DFT results

PET-OMAD-S (machine-learned potential) run on Sb3 Y5 (space group P6_3/mcm), neutral yttrium vacancy defect (8-fold site), 32-atom cell, Sb-rich finished: E_f = -0.2 eV
DFT (r2SCAN) run on hexagonal VB2(10-11), 7.8 Å film finished: average distance from each atom to its closest neighbor = 1.871 angstrom, slab thickness between the outermost nuclei = 6.450 angstrom, separation of the closest pair of atoms = 1.665 angstrom
hybrid DFT (HSE06) run on Ag1 Cu1 Si2 Zr1 (space group F222) finished: D(E) averaged from about 0.4 eV below to about 0.4 eV above E_F = 0.187 states/eV per atom
r2SCAN+SOC run on Ba1 Pt1 Sr1 Zn1(11-20) (space group R3m), 8.9 Å film finished: vacuum work function = 2.6 eV
DFT (PBEsol) run on Mo2 Nb2 Zr1 (space group Cmcm) finished: B_0 = 184 GPa
DFT (r2SCAN) run on Mo4 Ni3 (space group Cmmm), substitutional chromium on the molybdenum site (15-fold site), 1 in 16 finished: length of lattice vector a = 4.729 angstrom, unit cell dimension b = 8.195 angstrom, lattice parameter c = 4.794 angstrom, avg. dopant–NN distance (15 neighbors) = 2.827 angstrom, relative change in volume per atom = 0.034 %
DFT (r2SCAN) run on B2 Ca1 Pt8 Sr1 (space group P-31m), neutral antisite platinum on the boron sublattice, 36-atom cell finished: D(E) averaged from about 0.4 eV below to about 0.4 eV above E_F = 0.491 states/eV per atom
DSH run on stannite Cu2ZnSiTe4 (space group I-42m), substitutional carbon on the silicon site, 1 in 5 finished: calculated electronic gap between occupied and empty levels = 0.936 eV